DFT results

| Compound | System | Theory | Remark | Result |
|---|---|---|---|---|
| amorphous InGaZnO4 (cooled at 270 K/ps) | O atom (bonded to 1 In, 2 Ga and 1 Zn; to 2 Ga and 1 Zn without the defect; 3.36 Å from the defect) at an O vacancy holding two H (charge 0; as two H on metals; the missing O was bonded to 2 In and 2 Zn; nearest metals Zn at 1.8 Å, Zn at 2.0 Å, In at 2.2 Å, Ga at 3.4 Å and Ga at 3.5 Å) | LAK on r2SCAN geometries | such values missed their lab check; a learned potential made the glass; includes a lasting rearrangement of the glass | electric quadrupole coupling constant C_Q of the O-17 nucleus 3.10 MHz |
| a-InGaZnO (In:Ga:Zn = 1:3:6) | O atom (bonded to 2 In and 2 Zn; 2.84 Å from the defect) at an O vacancy holding one H (charge +1; as H on metal; the missing O was bonded to 1 In and 2 Zn; nearest metals Zn at 1.9 Å, In at 2.1 Å, Zn at 2.4 Å, Zn at 3.0 Å and Zn at 3.0 Å) | HSE06 on r2SCAN geometries | such values missed their lab check; a learned potential made the glass | electric quadrupole coupling constant C_Q of the O-17 nucleus -3.30 MHz |
| a-InGaZnO (In:Ga:Zn = 3:1:2) | O atom (bonded to 2 In, 1 Ga and 1 Zn; to 1 In, 1 Ga and 1 Zn without the defect; 3.07 Å from the defect) at an O vacancy (charge +2; the missing O was bonded to 2 In and 1 Ga; nearest metals In at 2.2 Å, In at 2.5 Å, Ga at 3.0 Å, Ga at 3.1 Å and In at 3.3 Å) | LAK on r2SCAN geometries | such values missed their lab check; a learned potential made the glass; includes a lasting rearrangement of the glass; the sign means little, as η is near 1 | electric quadrupole coupling constant C_Q of the O-17 nucleus -1.84 MHz |
| a-InGaZnO (In:Ga:Zn = 10:1:1) | O atom (bonded to 2 In and 1 Ga; to 3 In without the defect; 2.83 Å from the defect) at interstitial H (charge -1; as a hydroxyl; nearest metals In at 2.5 Å, In at 2.8 Å, In at 2.8 Å, Ga at 2.8 Å and Zn at 2.9 Å) | LAK on r2SCAN geometries | such values missed their lab check; a learned potential made the glass; it may ionize in a larger cell; metals trap two of the electrons, and in HSE06 such forms are almost never as stable as charge +1; includes a lasting rearrangement of the glass | electric quadrupole coupling constant C_Q of the O-17 nucleus 4.15 MHz |
| a-In₂O₃ | O atom (bonded to 4 In at 2.07 to 2.36 Å), defect-free, melt-quenched sample 2 | HSE06 on r2SCAN geometries | such values missed their lab check; a learned potential made the glass | electric quadrupole coupling constant C_Q of the O-17 nucleus 3.05 MHz |
| a-InGaZnO (In:Ga:Zn = 2:1:2) | O atom (bonded to 1 In and 3 Zn; 3.69 Å from the defect) at interstitial H (charge -1; as a hydroxyl; nearest metals Zn at 2.3 Å, Zn at 2.4 Å, In at 2.5 Å, In at 2.7 Å and In at 3.3 Å) | LAK on r2SCAN geometries | such values missed their lab check; a learned potential made the glass; metals trap two of the electrons, and in HSE06 such forms are almost never as stable as charge +1; includes a lasting rearrangement of the glass | electric quadrupole coupling constant C_Q of the O-17 nucleus -1.80 MHz |
| a-InGaZnO (In:Ga:Zn = 2:1:1) | O atom (neighbours Zn at 1.86 Å (which has 3 O), In at 2.19 Å (5 O), In at 2.28 Å (5 O), In at 2.47 Å (6 O); 3.86 Å from the defect) at an O vacancy (charge 0; the missing O was bonded to 3 In and 1 Ga; nearest metals In at 1.5 Å, In at 1.9 Å, Ga at 2.4 Å, In at 2.8 Å and Zn at 3.2 Å) | r²SCAN | such values missed their lab check; a learned potential made the glass; includes a lasting rearrangement of the glass | electric quadrupole coupling constant C_Q of the O-17 nucleus -1.90 MHz; η_Q 0.77 |
| a-InGaZnO (In:Ga:Zn = 5:1:6) | O atom (bonded to 2 In, 1 Ga and 1 Zn; 3.97 Å from the defect) at an O vacancy holding two H (charge 0; as two H on metals; the missing O was bonded to 1 In and 3 Zn; nearest metals Zn at 1.9 Å, Zn at 1.9 Å, In at 2.1 Å, Zn at 2.2 Å and In at 3.6 Å) | r²SCAN | such values missed their lab check; a learned potential made the glass | electric quadrupole coupling constant C_Q of the O-17 nucleus 3.38 MHz; η_Q 0.55 |
| amorphous In-Zn mixed oxide with a molar In-to-Zn ratio of 1:2 | O atom (bonded to 4 Zn; 2.69 Å from the defect) at interstitial H (charge -1; as H on metal; nearest metals Zn at 1.6 Å, In at 1.9 Å, Zn at 2.7 Å, Zn at 2.8 Å and Zn at 2.8 Å) | HSE06 on r2SCAN geometries | such values missed their lab check; a learned potential made the glass; the structure isn't a minimum in HSE06; usually not the lowest form at this charge | electric quadrupole coupling constant C_Q of the O-17 nucleus 2.19 MHz |
| amorphous Ga2O3 | O atom (bonded to 3 Ga at 1.83 to 2.19 Å) (the higher in coupling of 2 such), defect-free, quenched sample 3 | HSE06 on r2SCAN geometries | such values missed their lab check; a learned potential made the glass | electric quadrupole coupling constant C_Q of the O-17 nucleus 5.10 MHz |
| amorphous In-Ga mixed oxide with a molar In-to-Ga ratio of 3:1 | O atom (bonded to 4 In at 2.15 to 2.36 Å), defect-free, melt-quenched sample 3 | r²SCAN | such values missed their lab check; a learned potential made the glass | electric quadrupole coupling constant C_Q of the O-17 nucleus 2.96 MHz; η_Q 0.71 |
| a-InGaZnO (In:Ga:Zn = 4:1:1) | O atom (bonded to 4 In; 2.65 Å from the defect) at an O vacancy holding one H (charge -1; as H on metal; the missing O was bonded to 2 In and 1 Ga; nearest metals In at 1.7 Å, In at 1.8 Å, In at 2.1 Å, In at 3.0 Å and In at 3.6 Å) | LAK on r2SCAN geometries | such values missed their lab check; a learned potential made the glass; it may ionize in a larger cell; metals trap two of the electrons, and in HSE06 such forms are almost never as stable as charge +1 | electric quadrupole coupling constant C_Q of the O-17 nucleus 1.79 MHz |
| amorphous In-Ga-Zn oxide (In:Ga:Zn = 1:3:2) | O atom (bonded to 2 Ga and 1 Zn at 1.83 to 2.02 Å) (the higher in coupling of 2 such), defect-free, quenched sample 5 | r²SCAN | such values missed their lab check; a learned potential made the glass | electric quadrupole coupling constant C_Q of the O-17 nucleus 6.05 MHz; η_Q 0.51 |